DFT results

Q: What does CHGNet 0.3.0 (machine-learned potential) give for Hg2Zn2SeSTe2 (P3m1) (-1.5% uniaxial strain along [0001])?
A: The strain energy is 0.670 meV/atom and the tension-positive uniaxial stress is -0.504 GPa.

Q: What does GGA-PBE give for HfGeO4 (P-4m2) (remark: doubtful)?
A: The hole conductivity effective mass (directional harmonic mean) is 1.665 m₀.

Task: estimate the GGA-PBE result for SiO₂ (Fd3̄m) (at 3 GPa) (remark: doubtful).
Answer: hole conductivity effective mass (directional harmonic mean) 1.566 m₀

Q: What does GGA-PBEsol give for Cu₄O₂SeS (P2) (-0.75% biaxial strain in the (001) plane)?
A: The cell volume per atom is 14 Å³/atom.

Task: estimate the GGA-PBE result for In2GaAlAs4 (Cm) (+1.5% shear strain between [100] and [010]).
Answer: strain energy 0.459 meV/atom and shearing stress (τ) 0.369 GPa

Task: estimate the GGA-PBEsol result for ordered Ga₀.₇₅In₀.₂₅Sb (P4̄3m).
Answer: bulk modulus 49 GPa

Task: estimate the RPBE result for rock-salt AgCl (Fm3̄m) (-1.5% biaxial strain in the (110) plane).
Answer: strain energy 1.391 meV/atom and mean in-plane stress σ∥ (positive = tensile) -0.455 GPa

Q: What does GGA-PBE give for tungsten tantalum oxide (WTa₃O₈) (Pmmm) (+1.6% uniaxial strain along [100])?
A: The maximum distance from Ta to its first-shell neighbors is 2.082 angstrom and the average lateral strain is -0.464 %.

Task: estimate the PBE+D3(BJ) result for AgAsNF (R3m) (remark: without LO-TO splitting).
Answer: highest-frequency Γ mode without LO–TO splitting 545 1/cm

Q: What does PET-OMAD-S+D3(BJ) (machine-learned potential) give for Sr2TiHfO6 (Amm2) (-1% biaxial strain in the (001) plane)?
A: The cell volume per atom is 13 Å³/atom.

Q: What does PET-OMAD-S (machine-learned potential) give for InGa3B2Sb6 (P3m1)?
A: The C44 is 24.35 GPa, the ν_VRH is 0.288, the empirically predicted hardness HV is 4.227 GPa, the longitudinal wave speed cL in a polycrystal is 4.014 km/s, the polycrystalline shear wave velocity is 2.190 km/s and the θD from elastic constants is 247.0 K.

Q: What does PW91 give for CeMg (Pm-3m) (+2.4% uniaxial strain along [001]) (remark: without LO-TO splitting)?
A: The highest-frequency Γ mode without LO–TO splitting is 214 1/cm.